Calculated properties

Q: What does PBE0-D3(BJ) give for the gas-phase reaction MnF2 → MnF + F?
A: The r(Mn-F), leaving ligand, reactant geometry is 1.787 Å, the sum of Wiberg-Mayer bond orders to the leaving ligand is 0.52, the relaxed stretching force constant of the bond being broken is 372 N/m, the q_Bader(leaving ligand) in the reactant is -0.75 e and the bond snapping energy (electronic, unrelaxed fragments) is 532 kJ/mol.